Calculated properties

compound & space group & functional & result \\
\hline
MnPd$_6$Ag intermetallic & P4/mmm & r2SCAN & volume 15.2 Å³ per atom \\
Ca$_4$CuGa$_3$ intermetallic & Pmm2 & r2SCAN & states at the Fermi level per eV per atom of its element (Ca 3d) 0.41; states at the Fermi level per eV per atom of its element (Cu 3d) 0.097; states at the Fermi level per eV per atom of its element (Ga 4s) 0.021; states at the Fermi level per eV per atom of its element (Ga 4p) 0.66 \\
Sc$_5$Sb$_4$Te & I4/m & r2SCAN+rVV10 & electrons per atom (filled shells, Sc 3d) 1.8; band centre from the Fermi level (filled shells, Sc 3d) -2.67 eV; electrons per atom (filled shells, Sb 5s) 1.6; band centre from the Fermi level (filled shells, Sb 5s) -9.78 eV; electrons per atom (filled shells, Sb 5p) 4.0; band centre from the Fermi level (filled shells, Sb 5p) -2.90 eV \\
GdNi$_7$O$_{12}$ (gadolinium nickel oxide) & Im-3 & r2SCAN+U & states at the Fermi level 0.16 per eV per atom \\